{"formula": "interstitial O2 in a-InGaZnO4 (cooling rate 270 K/ps)", "case": "at a site beside a void where it rests at charge 0 as a triplet O2 molecule, with O bonded to In at 2.60 Å, and O bonded to Zn at 2.37 Å", "xc": "HSE06 (relaxed in HSE06)", "remark": "a learned potential made the glass; not checked against measurements, and a related check on crystals missed; one site in one model", "effective Hubbard correlation energy U of the defect [eV]": 0.41}
{"formula": "an interstitial O2 molecule in amorphous In-Zn oxide (In:Zn = 2:1)", "case": "at a site beside a void where it rests at charge 0 as a triplet O2 molecule, with O bonded to Zn at 2.20 Å, and O bonded to Zn at 2.22 Å", "xc": "HISS", "remark": "a learned potential made the glass; not checked against measurements, and a related check on crystals missed; one site in one model; includes a lasting rearrangement of the glass", "effective Hubbard correlation energy U of the defect [eV]": 0.15}
{"formula": "interstitial O in a non-crystalline In-Ga-Zn mixed oxide (In:Ga:Zn = 1:3:6 by moles of metal)", "case": "at a site where it rests at charge 0 as a peroxide ion, with O bonded to Ga at 1.88 Å, Zn at 2.04 Å, and O bonded to Ga at 1.99 Å, Zn at 2.00 Å", "xc": "HSE06 (relaxed in HSE06)", "remark": "a learned potential made the glass; not checked against measurements, and a related check on crystals missed; one site in one model; a lower form of another sort isn't counted", "effective Hubbard correlation energy U of the defect [eV]": -1.08}
{"formula": "N on O's site in amorphous In-Ga-Zn oxide (In:Ga:Zn = 2:1:3)", "case": "at an O site originally bonded to Zn at 1.88 Å, Zn at 1.92 Å, In at 2.04 Å", "xc": "HISS", "remark": "a learned potential made the glass; not checked against measurements, and a related check on crystals missed; a single hole may be bound too weakly; one site in one model; includes a lasting rearrangement of the glass", "effective Hubbard correlation energy U of the defect [eV]": -0.02}
{"formula": "nitrogen incorporated in place of oxygen in an amorphous oxide of In, Ga and Zn in the atomic ratio 3:1:1", "case": "at an O site originally bonded to Zn at 1.91 Å, In at 2.02 Å, In at 2.03 Å", "xc": "HSE06 hybrid DFT", "remark": "a learned potential made the glass; not checked against measurements, and a related check on crystals missed; a single hole may be bound too weakly; one site in one model", "effective Hubbard correlation energy U of the defect [eV]": -0.17}
{"formula": "self-trapped holes (a peroxide at charge +2) in amorphous In-Ga oxide (In:Ga = 3:1)", "case": "on atoms within a few Å of an O site at the top of the valence band, originally bonded to Ga at 1.81 Å, In at 2.08 Å, In at 2.09 Å", "xc": "HSE06 (relaxed in HSE06)", "remark": "a learned potential made the glass; not checked against measurements, and a related check on crystals missed; one site in one model", "effective Hubbard correlation energy U of the defect [eV]": -0.67}
{"formula": "Si vacancy near the interface of SiO2 on 4H-SiC(11-20)", "case": "6.8 Å into the 4H-SiC from interface 2, at a site bonded to 4 C", "xc": "r2SCAN meta-GGA", "remark": "one site in one model; the defect moves or rebonds away from this site; the same calculation in HSE06 missed its lab check", "effective electron correlation energy, U_eff, of the defect in charge state +1 [eV]": 0.69, "effective electron correlation energy, U_eff, of the defect in charge state 0 [eV]": -0.40, "effective electron correlation energy, U_eff, of the defect in charge state -1 [eV]": 0.85}
{"formula": "an O vacancy near the interface of amorphous HfO2 on amorphous Al2O3", "case": "5.2 Å into the amorphous HfO2 from interface 2, at a site bonded to 4 Hf", "xc": "r2SCAN meta-GGA", "remark": "one site in one model; the same calculation in HSE06 missed its lab check", "effective electron correlation energy, U_eff, of the defect in charge state 0 [eV]": 1.02}
{"formula": "V_As near the interface of Al2O3 with cation-terminated In0.5Ga0.5As(001)", "case": "7.9 Å into the In0.5Ga0.5As from interface 2, the lower cation-terminated (001) face of In0.5Ga0.5As against Al2O3, at a site bonded to 2 Ga + 2 In", "xc": "HSE06 hybrid DFT", "remark": "one site in one model; includes a wider rearrangement of the stack; this method missed its lab check", "effective electron correlation energy, U_eff, of the defect in charge state -1 [eV]": 0.47}
{"formula": "N occupying the oxygen site in a-In2O3", "case": "at an O site originally bonded to In at 2.09 Å, In at 2.14 Å, In at 2.21 Å, In at 2.27 Å", "xc": "HSE06 (relaxed in HSE06)", "remark": "a learned potential made the glass; not checked against measurements, and a related check on crystals missed; one site in one model", "effective Hubbard correlation energy U of the defect [eV]": -0.78}
{"formula": "+2 charged peroxide defect (self-trapped holes) in amorphous indium gallium zinc oxide (In:Ga:Zn = 4:2:3)", "case": "on atoms within a few Å of an O site at the top of the valence band, originally bonded to In at 2.10 Å, In at 2.11 Å, In at 2.17 Å, Zn at 2.34 Å", "xc": "HSE06 hybrid DFT", "remark": "a learned potential made the glass; not checked against measurements, and a related check on crystals missed; a single hole may be bound too weakly; one site in one model", "effective Hubbard correlation energy U of the defect [eV]": -0.47}
{"formula": "silicon monovacancy near the interface of Si3N4 with the (001) face of silicon", "case": "5.5 Å into the Si from interface 2, at a site bonded to 4 Si", "xc": "TASK", "remark": "one site in one model; the same calculation in HSE06 missed its lab check", "effective electron correlation energy, U_eff, of the defect in charge state -1 [eV]": 0.23}
{"formula": "V_O near the orthorhombic Hf0.5Zr0.5O2(100)/amorphous SiO2 interface", "case": "0.6 Å into the amorphous SiO2 from interface 1, at a site bonded to 1 Hf + 1 Si", "xc": "HISS", "remark": "one site in one model; includes a wider rearrangement of the stack; not converged with the cell's size; the same calculation in HSE06 missed its lab check", "effective electron correlation energy, U_eff, of the defect in charge state +1 [eV]": -2.74}
{"formula": "amorphous gallium zinc oxide (1:5 Ga:Zn) with one O replaced by N", "case": "at an O site originally bonded to Ga at 1.82 Å, Zn at 1.94 Å, Zn at 2.07 Å, Zn at 2.11 Å", "xc": "HISS", "remark": "a learned potential made the glass; not checked against measurements, and a related check on crystals missed; a single hole may be bound too weakly; one site in one model; includes a lasting rearrangement of the glass", "effective Hubbard correlation energy U of the defect [eV]": -0.42}
{"formula": "interstitial H near the interface of Al2O3 on 4H-SiC(0001)", "case": "3.7 Å into the amorphous Al2O3 from interface 1, the Si face, (0001), of 4H-SiC against Al2O3, bonded to 1 O at charge +1, bonded to 2 Al at charge -1", "xc": "r2SCAN meta-GGA", "remark": "one site in one model; its depth differs with its charge; the same calculation in HSE06 missed its lab check", "effective electron correlation energy, U_eff, of the defect in charge state 0 [eV]": -3.28}
{"formula": "Si_3≡Si• defect near the interface of the Al-doped HfO2/SiO2/Si(001) stack", "case": "0.7 Å into the Si from interface 1, the upper (001) face of Si against SiO2", "xc": "HSE06 hybrid DFT", "remark": "one site in one model; this method failed its lab check", "effective electron correlation energy, U_eff, of the defect in charge state 0 [eV]": 0.84}